According to DFT (r2SCAN), GaFe$_{2}$Sc$_{6}$ (space group No. 71) has a magnetisation of 0.13 T and a spin polarisation at Fermi level of -15 %. At the DFT (r2SCAN) level, GaCuAg$_{2}$F$_{6}$ (space group No. 14) shows a magnetisation of 0.012 T and a spin polarisation at Fermi level of -87 %. According to DFT (r2SCAN), Np(P2S6)2 (space group I41/a) has a magnetisation of 0.082 T. According to DFT (r2SCAN), Ba2PdIr3O12 (space group R-3m) has a magnetisation of 0.001 T and a spin polarisation at Fermi level of -2 %. At the DFT (r2SCAN) level, IrEuLiH$_{6}$ (space group No. 216) shows a magnetisation of 0.87 T. At the DFT (r2SCAN) level, NpRa$_{6}$O$_{8}$ (space group No. 225) shows a magnetisation of 0.094 T and a spin polarisation at Fermi level of 23 %. At the r2SCAN+rVV10 level, Gd2I5 (space group P21/m) shows a magnetisation of 0.67 T. According to r2SCAN+U, Fe3Cr2Si3O12 (space group Cc) has a magnetisation of 1.05 T. According to DFT (r2SCAN), Al$_{3}$Au$_{4}$Zr$_{2}$ (space group No. 64) has a magnetisation of 0.055 T and a spin polarisation at Fermi level of 2 %. According to DFT (r2SCAN), ZnPtCe (space group No. 62) has a magnetisation of 0.19 T and a spin polarisation at Fermi level of 50 %. According to r2SCAN+rVV10, MnTl$_{3}$Sb$_{2}$Te$_{6}$ (space group No. 12) has a magnetisation of 0.13 T and a spin polarisation at Fermi level of 79 %. At the r2SCAN+rVV10 level, VFeTe$_{4}$ (space group No. 31) shows a magnetisation of 0.064 T and a spin polarisation at Fermi level of -5 %. At the r2SCAN+rVV10 level, Sr$_{3}$P (space group No. 62) shows a magnetisation of 0.075 T and a spin polarisation at Fermi level of 71 %. According to r2SCAN+U, WYBa$_{2}$O$_{6}$ (space group No. 84) has a magnetisation of 0.078 T. At the DFT (r2SCAN) level, V$_{5}$KSe$_{8}$ (space group No. 8) shows a magnetisation of 0.39 T. At the DFT (r2SCAN) level, Cr2MnRu (space group P4mm) shows a magnetisation of 0.67 T and a spin polarisation at Fermi level of 70 %.